Simulation summary

gas-phase reaction Al(N(CH3)2)2(iPr-amd) → Al(CH3CH(CH3)NC(CH2)NCH(CH3)CH3)(N(CH3)2) + HN(CH3)2, iPr-amd: N,N'-diisopropylacetamidinate
functional: rev-vdW-DF2//PBE0-D3(BJ)
remark: not checked against measurements
reaction enthalpy at 298 K: 220.4 kJ/mol

reaction Ru(CH2CHCHCH2)(PhEt)* → Ru(cyclo[C(CHCH3)CHCHCHCHCH])(CH2CHCHCH2)* + H* on Ru(0001) precovered with 7.5 NH per nm², 1.59 nm² cell, PhEt: ethylbenzene
functional: harmonic transition-state theory on RPBE//rev-vdW-DF2
remark: may be too fast, as any rise to the separated fragments isn't counted; the reactant is unbound in this method, so this means little
log10 of the forward rate constant in s⁻¹ (200 °C): 7.3
log10 of the forward rate constant in s⁻¹ (300 °C): 8.2
log10 of the forward rate constant in s⁻¹ (400 °C): 8.9

RuGa (space group #221), 1/2[1-11](110) slip
functional: PBEsol on r2SCAN geometries
remark: not checked against measurements
unstable stacking fault energy (relaxed only along the normal): 832 mJ/m²
fault energy after the whole slip (relaxed only along the normal): 636 mJ/m²

Ba3Pt4Al4 (space group #63), r²SCAN geometry, b < a < c setting
functional: HSE06 + Boltzmann transport with a constant mean free path
remark: the same calculation in r2SCAN missed its lab check
apparent carrier density from the size of the mean Hall coefficient at 295 K: 1.70 ×10²² cm⁻³
Hall mobility at 295 K per nm of mean free path: 1.27 cm²/(V s)

O-doped wurtzite AlN with O on 6.25% of anion sites and charge-compensating vacancies on 2.08% of cation sites, (0001) film at -1% biaxial strain, Al47N45O3 cell, single domain
functional: LDA
remark: the same calculation in r2SCAN+rVV10 missed its lab check
piezoelectric constant d33,f of a clamped film (along its normal): 3.75 pm/V

hydroxylated monoclinic ZrO2(-111) with 4.5 bridging OH nm⁻², MoO2Cl2 adsorbed on a full inhibitor layer of aniline (bound by aniline + OH* → C6H6N* + H2O; 2.3 per nm²), A = 1.33 nm², P = 10 Pa
functional: transition-state theory on r2SCAN+rVV10
remark: not checked against measurements; with estimated vibrations
log10 of the equilibrium fractional coverage by the intact molecule, ignoring reactions (400 °C): 0.0

hydrogenated a-SiCN containing 39 atom % H (Si36N22C28H54 supercell), reaction Si-N + H2 → Si-H + H-N of one molecule with one Si-N bond, attack on Si with 2 N and 2 C neighbours at one 1.75 Å bond selected for a low-lying transition state, the departing N having 1 H and 2 Si neighbours at 108° and 115° to the bond
functional: r2SCAN+rVV10
remark: the glass is a bond-switching model
zero-point correction to the energy of the molecule beside the bond before it reacts (relative to the free gas and the empty glass): 0.04 eV

the aqueous cleavage of the Si-Si bond of Si(OH)3-SiH3 (a cluster model of silicon) by NH3, 3 further explicit waters, etchant at 1 mol/L, associative path
functional: ωB97M-V/C-PCM//B3LYP-D4
remark: this method missed its lab check
Gibbs energy of the product complex relative to the separated reactants (25 °C): -67.0 kJ/mol

Ir(acac)(CO) adsorbed on Ir(211), acac: acetylacetonate
functional: optB88-vdW//rev-vdW-DF2
remark: the same calculation in rev-vdW-DF2 missed its lab check
formation energy (against Ir(s), CH4(g), H2O(g) and H2(g)): 4.27 eV

bare W(110) substrate, ordered monolayer of the phosphonic acid C10H6F17O3P (R-PO(OH)2 → RPO3* + H2, R = 1H,1H,2H,2H-perfluorodecyl)
functional: rev-vdW-DF2
remark: not checked against measurements; a small difference, which magnifies errors
reaction energy per added molecule (on going from 2.36 to 2.83 per nm², negative if favourable): -4.0 eV
reaction energy per added molecule (on going from 2.83 to 3.54 per nm², negative if favourable): -4.1 eV

isolated N⁰–Bi⁰ atom pair, lowest electronic state found, head-on collision, vs. center-of-mass energy
functional: scalar-relativistic PBE0
remark: not checked against measurements
distance of closest approach (at 1000 eV): 0.4916 Å
distance of closest approach (at 3000 eV): 0.3273 Å

a Si dangling bond (backed by three O) near the interface of SiO2 on Si(001) (model 2), 2.6 Å into the amorphous SiO2 from interface 1
functional: HISS
remark: one site in one model; shallow levels aren't counted; its depth differs with its charge
stable charge with the Fermi level at the VBM of Si: 1 e
stable charge with the Fermi level at the CBM of Si: 0.00 e